First-principles data

Formula & System & Functional & Remark & Result \\
\hline
bare Ru(0001) & reaction MoO2Cl2 → MoOCl2* + O* at a full inhibitor layer of acetic acid (bound by AcOH → C2H3O2* + ½ H2; 7.6 per nm²), less one molecule per cell,, 1.57 nm² cell & optB88-vdW//r²SCAN+rVV10 & not checked against measurements & E(adsorbed products) − E(separated reactants) -0.27 eV \\
a-SiO$_{2}$ (4.1 OH/nm²) & reaction O-H* + Hf(OtBu)4 → O-Hf(OtBu)3* + tBuOH (Hf(OtBu)4 = tetrakis(tert-butoxo)hafnium) at a full inhibitor layer of acetic acid (bound by AcOH + OH* → C2H3O2* + H2O; 3.4 per nm²), less one molecule per cell,, 1.45 nm² cell, gas at 10 Pa & transition-state theory on HSE06-D3(BJ)//r²SCAN+rVV10 & not checked against measurements; one patch of a glass that a learned potential made; the separated products may be too high; the slab has a lower form; with estimated vibrations & −k$_{B}$ d ln k$_{des}$/d(1/T) of the gaseous product at 250 °C 0.35 eV; log10 of the first-order rate constant for desorption of the gaseous product in s⁻¹ at 250 °C 12.1 \\
the reaction SiHCl2* → SiCl2* + H* on Ru/Si-terminated CsCl-type RuSi(110) & - & RPBE//rev-vdW-DF2 & not checked against measurements & surface reaction energy ΔE, each adsorbate in its own cell 0.17 eV \\
non-crystalline In–Ga–Zn oxide with [In]:[Ga]:[Zn] = 1:1:2 & In atom (bonded to 5 O at 2.03 to 2.22 Å), defect-free, quenched sample 3 & r²SCAN with semicore states & such values missed their lab check, which had only other elements; a learned potential made the glass & ¹¹⁵In quadrupolar coupling constant C_Q 381 MHz \\
alpha-Al$_{2}$O$_{3}$ & antimony dopant on an aluminum site (Sb$_\text{Al}$), charge +2, no free-carrier scattering, averaged over directions & PBEsol (partly with r²SCAN force constants) + T-matrix and Boltzmann transport & the same calculation in r2SCAN missed its lab check on dopants that give free carriers; the defect's scattering is probably a little low & κ$_{lat}$(300 K) at a defect concentration of 1×10¹⁷ cm⁻³ 36.4 W/m-K; lattice component of the thermal conductivity at room temperature with 1 × 10¹⁸ defects per cm³ 36.3 W/m-K; 300 K lattice thermal conductivity at a defect density of 1E19 cm-3 34.7 W/m-K; phonon thermal conductivity at room temperature and a defect density of 1 × 10²⁰ cm⁻³ 26.7 W/m-K; κ$_{ph}$ (T = 300 K, n$_{def}$ = 1 × 10²¹ cm⁻³) 13.1 W/m-K \\
the gas-phase dissociation Mg(NEt2)(OH) → Mg(OH) + NEt2 & - & ωB97M-V//ωB97X-D3(BJ) & not checked against measurements & ΔE$_{diss}$(0 K) 3.04 eV \\
non-crystalline In-Ga oxide of metal composition In:Ga = 2:1 & Ga atom (bonded to 5 O; 2.59 Å from the defect) at an O vacancy (charge +2; the missing O was bonded to 1 In and 2 Ga; nearest metals Ga at 2.1 Å, In at 2.4 Å, Ga at 2.6 Å, In at 3.3 Å and In at 3.3 Å) & LAK on r²SCAN geometries & such values missed their lab check; a learned potential made the glass & ⁷¹Ga quadrupole coupling constant (C_Q) -20.9 MHz \\
gaseous toluene & - & ωB97M-V//ωB97X-D3(BJ) & - & C 2p character of the orbital vacated on vertical ionization 94 %; H 1s character of the orbital vacated on vertical ionization 4 %; √⟨r²⟩ of the orbital emptied upon vertical ionization 1.9 Å \\